rev-vdW-DF2 run on skippenite (Bi2TeSe2) in R-3m finished: crystal density = 7.56 g/cc, E_hull (compound itself excluded from the hull) = 37 meV per atom [lab value: density 7.94 g/cm³ (tetradymite structure, from X-ray cell)]
r²SCAN run on zinc hafnium nitride (ZnHf4N3) in P63/mmc finished: crystal density = 12.61 g/cc, E_hull (compound itself excluded from the hull) = 62 meV per atom, cohesive energy of the solid = 6.63 eV/atom, N(EF) = 0.32 per eV per atom
r2SCAN+rVV10 run on Sn2(BF4)F3 in P21/c finished: crystal density = 4.30 g/cc, E_hull (compound itself excluded from the hull) = 8 meV per atom, cohesive energy of the solid = 4.67 eV/atom
r2SCAN+rVV10 run on CuAu-type copper indium ditelluride finished: crystal density = 6.02 g/cc, E_hull (compound itself excluded from the hull) = -25 meV per atom, cohesive energy of the solid = 3.26 eV/atom [lab value: CuInTe2 (I-42d): cohesive energy 2.78 eV per atom (mass spectrometry); CuInTe2 (chalcopyrite, I-42d): density 6.1 g/cm³]